crystal & space group & case & functional & remark & result \\
\hline
FeAlO3 & R-3 & (0001) surface & DFT (r2SCAN) & - & surface energy 1.26 J m⁻² \\
AgIn2AsSe2 & I-4m2 & - & hybrid DFT (HSE06) & - & calculated energy band gap 0.51 eV \\
MnNi$_{5}$ & C2/m & - & DFT (r2SCAN) & - & largest atom-resolved magnetic moment 3.52 μ_B; volume magnetization μ$_{0M}$ 1.24 T; magnitude of the spin polarisation of the Fermi-level density of states 61 %; energy of the lowest non-ferromagnetic order relative to the ferromagnetic state 45 meV per magnetic atom \\
Sr$_{3}$WN$_{4}$ & C2/c & - & the study of doping limits (r2SCAN+rVV10, against HSE06's band edges) & - & p-type Fermi-level pinning energy above the valence-band maximum 1.25 eV \\
BSb & F-43m & - & DFT (r2SCAN) & - & enthalpy of formation 0.30 eV per atom \\
CaHgO$_{2}$ & R$\bar{3}$m & (01$\bar{1}$2) slab & PET-MAD, on structures that it relaxed and DFT didn't & on (01−12), with the saddle 0.08 eV below the gas & activation energy for dissociative chemisorption of H$_{2}$O(g) (ML potential energies and geometries) 0.00 eV \\
Be2Sn2As3P & C2 & - & r2SCAN+rVV10 & - & total magnetic moment per atom 0.00 Bohr magnetons per atom \\
LiTl7Sn8P8S32 & P1 & - & HSEsol & - & enthalpy of formation -0.46 eV per atom \\